Sn(NMe2)4 adsorbed on bare Ir(111) (molecular adsorption, coverage 0.98 nm⁻²) was studied in r2SCAN+rVV10 (remark: partly dissociated, with a bond stretched by over 18%; at best metastable, as a reacted form is lower in r2SCAN+rVV10), where its min. d(Sn–Ir), adsorbate Sn to surface Ir equals 2.77 Å, its min. d(N–Ir), adsorbate N to surface Ir equals 2.11 Å, its largest change in d(Sn–N) from the free to the adsorbed molecule equals 0.369 Å and its largest change in d(C–N) from the free to the adsorbed molecule equals 0.010 Å.